compound & theory & remark & result \\
\hline
one Hf atom on free-standing monolayer h-BN with a six-atom hole (one ring) whose 6 rim atoms each carry one H & r²SCAN+rVV10 & not checked against measurements; a trap on the path costs more to leave; assumes that the spin changes freely & penetration barrier through the sheet from the landing site 0.32 eV \\
one V atom on free-standing monolayer 1H-WS2 with one S vacancy in the upper face & rev-vdW-DF2 on r²SCAN+rVV10 geometries & not checked against measurements; from below, a trap on the path costs more to leave & E_b(top→bottom) through the sheet, referenced to the landing site 4.04 eV; through-sheet diffusion barrier from below, starting at the landing site 2.34 eV \\
W single atom on freestanding graphene with a one-hexagon pore whose 6 edge atoms are singly passivated by F & r²SCAN+rVV10 & not checked against measurements; a trap on the path costs more to leave; the highest hop lies on one face, not in the crossing; assumes that the spin changes freely & penetration barrier through the sheet from the landing site 1.67 eV \\
one Li atom on free-standing monolayer InSe with one Se vacancy in the upper face & HSE06+rVV10 on r²SCAN+rVV10 geometries & not checked against measurements & E_b(top→bottom) through the sheet, referenced to the landing site 1.15 eV; through-sheet diffusion barrier from below, starting at the landing site 1.17 eV \\
single Mg atom on suspended single-layer 1H-TaS2 with one V_S in the top face & RPBE on rev-vdW-DF2 geometries & not checked against measurements & E_b(top→bottom) through the sheet, referenced to the landing site 2.61 eV; through-sheet diffusion barrier from below, starting at the landing site 2.23 eV \\
single Sr atom on suspended graphene with one C vacancy and N substituted at all 3 rim sites & RPBE on r²SCAN+rVV10 geometries & not checked against measurements & penetration barrier through the sheet from the landing site 6.26 eV \\
one rhodium atom on an unsupported 1T-ZrS2 monolayer with two sulfur vacancies, one on each side, at the closest possible distance & HSE06+rVV10 on r²SCAN+rVV10 geometries & not checked against measurements; the empty opening is metastable; leaving the opening costs more & penetration barrier through the sheet from the landing site 1.22 eV \\
one Zn atom on free-standing monolayer h-BN with a six-atom hole (one ring) whose 6 rim atoms each carry one H & RPBE on r²SCAN+rVV10 geometries & not checked against measurements & penetration barrier through the sheet from the landing site 1.55 eV \\
single W atom on unsupported pristine trigonal-prismatic (1H) monolayer WSe2 at 6% equibiaxial tensile strain & rev-vdW-DF2 on r²SCAN+rVV10 geometries & not checked against measurements; a trap on the path costs more to leave & penetration barrier through the sheet from the landing site 1.24 eV \\
Au single atom on defective free-standing 1H-MoSe2 monolayer with a seven-atom vacancy (1 Mo + its 6 Se neighbours) & r²SCAN+rVV10 & not checked against measurements; the empty opening is metastable; the atom falls into the opening, which then holds it; leaving the opening costs more & penetration barrier through the sheet from the landing site 0.00 eV \\
Ni (single atom) / free-standing pristine 1L 1H-TaS2 & RPBE on rev-vdW-DF2 geometries & not checked against measurements; assumes that the spin changes freely & penetration barrier through the sheet from the landing site 2.83 eV \\
one Ag adatom on unsupported graphene with one missing C atom, under 2% biaxial tension & r²SCAN+rVV10 & not checked against measurements & penetration barrier through the sheet from the landing site 2.39 eV \\
Al adatom on freestanding 1H-MoS2 (monolayer) with one Mo atom substituted by Nb & rev-vdW-DF2 on r²SCAN+rVV10 geometries & not checked against measurements & penetration barrier through the sheet from the landing site 5.19 eV \\